Simulation summary

| crystal | symmetry | case | functional | result |
|---|---|---|---|---|
| ordered Mg$_{0.5}$Zn$_{0.5}$Te | Pmc2$_{1}$ | (1 1 0) face, film thickness 3.9 Å | HSE06@PBE | CBM depth below vacuum 2.91 eV |
| Sn$_{2}$SiGe$_{3}$ | P3m1 | - | r2SCAN meta-GGA | density of states N(E) averaged over approximately E$_{F}$ ± 0.4 eV 0.050 states/eV per atom |